DFT results

Sc2MgCBi in #123 by r²SCAN → density of states at the Fermi energy including spin-orbit interaction 0.37 per eV per atom